cubic Rb₂SiF₆ (Fm3̄m), +0.5% uniaxial strain along [001] by HSE06 => calculated minimum direct band gap 9.116 eV
TiWAl (P-6m2) by rev-vdW-DF2 => density of states at the Fermi energy 0.443 states/eV per atom, mean magnitude of the group velocity on the Fermi surface 5.032 10⁵ m/s
AgCuIn₂Se₂S₂ (P4̄), -1.6% biaxial strain in the (100) plane by GGA-PBE => cell parameter along the c axis 11.55 Å, ρ_calc 5.187 g/cm³, average distance from each atom to its closest neighbor 2.450 Å, minimum distance from Se to its nearest neighbors 2.467 Å, maximum first-shell bond length around selenium 2.635 Å, lattice strain Δd/d0 of the (100) planes 2.178 %
lacunar spinel Mo₄AlS₈ (F4̄3m) by rev-vdW-DF2 (remark: doubtful: it includes the strain energy of another functional's geometry) => enthalpy of formation -1.01 eV atom⁻¹